Simulation summary

Formula; Symmetry; Method; Formation energy from the elements [eV atom⁻¹]
Cd3Zn2Se2S2Te; Imm2; DFT (PBEsol); -0.58